Simulation summary

monoclinic hafnium oxide [P21/c], Y_Hf–Cu_i center, charge +2, atom: Y with 7 O at 2.16 to 2.34 Å, part of the defect by HSE06 ΔSCF on r2SCAN geometries (remark: such values missed their lab check, which had only other elements) -> Y 3d core-level binding energy shift relative to substitutional Y on the Hf site in charge state -1 0.93 eV
monoclinic zirconia [P21/c], Ga_Zr–Y_Zr center, charge -2, atom: Y with 7 O at 2.17 to 2.41 Å, part of the defect by r2SCAN ΔSCF (remark: such values missed their lab check, which had only other elements) -> Y 3d core-level binding energy shift relative to substitutional Y on the Zr site in charge state -1 0.03 eV, Y 3d initial-state CLS vs. Y_Zr (q = -1) 0.05 eV, Y 3d XPS shift due to final-state effects (referenced to yttrium substituting for zirconium in the -1 charge state) -0.02 eV